Calculations on CsCdF2I in Pmmm (+1% biaxial strain in the (001) plane, other dimensions held) with PBE yield a mean distance to the nearest neighbour of 2.679 Å, a shortest distance from F to its first shell of neighbours of 2.295 Å and a longest distance from F to its first shell of neighbours of 2.318 Å.
With MACE-MPA-0+D3(BJ) (machine-learned potential), we obtain for W2Mo2S7Se in Cm (-1% uniaxial strain along [001]) a volume of 18 Å³ per atom.
With PBE, we obtain for BaSrMnSnO6 in #156 a volume of 15 Å³ per atom.
With SevenNet-0 (machine-learned potential), we obtain for LuVGe4 in #22 a formation energy of -0.3 eV per atom.
With LAK, we obtain for CdZn3O4 in #115 a formation energy of -1.7 eV per atom.
Calculations on tin carbide (SnC) in #160 with PET-OMAD-S (machine-learned potential) (remark: doubtful: it includes the strain energy of another functional's geometry) yield a formation energy of 1.2 eV per atom.
Calculations on P2FeGaO6 in R3m with PBEsol yield a hole mass (harmonic mean over directions) of 2.310 m_e and a largest spin moment on one atom of 3.949 μB.
With PBEsol, we obtain for TaNbO5 in #11 (applied [010]–[100] shear of +1.12%) a hole mass (harmonic mean over directions) of 2.308 m_e.
With PET-OMAD-S (machine-learned potential), we obtain for rock-salt silver chloride a bulk modulus of 53 GPa. In the lab, it shows a bulk modulus of 44.1 GPa.
With PW91, we obtain for zinc germanium nitride (ZnGeN2) in #160 a shear modulus (Hill average) of 66.56 GPa, a Young's modulus (Hill average) of 173.4 GPa, an elastic constant C11 of 255.1 GPa, an elastic constant C12 of 114.9 GPa, an elastic constant C13 of 72.44 GPa and an elastic constant C33 of 288.8 GPa.
With PET-OMat-S (machine-learned potential), we obtain for AlBi2FeO6 in #12 a lowest optical phonon at the zone centre (negative if imaginary) of -188.7 cm⁻¹.
With PBEsol, we obtain for InBiS2 in #156 (in the unit cell of AuBiS2) a density of states within about 0.2 eV of the Fermi level of 0.297 states/eV per atom and a mean Fermi velocity of 2.864 10⁵ m/s.
Calculations on IrCuCd4Al2 in #160 with PBEsol yield a density of 8.262 g/cm³, a mean distance to the nearest neighbour of 2.633 Å, a lattice constant a of 4.382 Å, a lattice constant c of 27.53 Å and a mean distance from the Cu site to its 6 nearest neighbours of 2.733 Å.
With MACE-MPA-0 (machine-learned potential), we obtain for a sheet of ZrSnTe4 (+2% biaxial strain in its plane) an energy relative to the unstrained cell of 5.308 meV/atom and a mean in-plane stress, positive in tension of 0.807 N/m.
With Stillinger-Weber (force field), we obtain for Hg2SSe in P3m1 (+1.2% biaxial strain in the (0001) plane) an energy relative to the unstrained cell of 2.321 meV/atom and a mean in-plane stress, positive in tension of 1.157 GPa.
With PBEsol, we obtain for Li2TaNbO6 in #148 a calculated band gap of 2.8 eV.
With PBEsol, we obtain for Al5C3P in #186 a density of states within about 0.4 eV of the Fermi level of 0.073 states/eV per atom.
With PBE, we obtain for InAlO3 in R3c a bulk modulus of 167 GPa.
With PBEsol, we obtain for half-Heusler HfNiSi a volume of 16 Å³ per atom.
With PBE, we obtain for WMo3N2 in #115 (ordered, space group P-4m2, 50% unlike pairs) (remark: doubtful: it includes the strain energy of another functional's geometry) an energy relative to the Pmm2 order of -1.404 meV/atom.
With PBEsol, we obtain for Mn6GaBi in P-6m2 a density of states within about 0.2 eV of the Fermi level of 0.952 states/eV per atom, a spin polarisation near the Fermi level of -1.67 % and a largest spin moment on one atom of 1.994 μB.
With HSE06@PBE, we obtain for SnCO4 in #5 a calculated smallest direct gap of 4.064 eV.
Calculations on Al3P2As in #156 with PBE yield a hole mass (harmonic mean over directions) of 0.380 m_e, a shear modulus (Hill average) of 43.11 GPa, a Young's modulus (Hill average) of 109.0 GPa, an elastic constant C11 of 140.6 GPa and an elastic constant C12 of 52.10 GPa.
Calculations on ZnCd2Hg3S3Te3 in Cm (+0.5% biaxial strain in the (001) plane) with PBEsol yield an energy relative to the unstrained cell of 0.413 meV/atom and a mean in-plane stress, positive in tension of 0.447 GPa.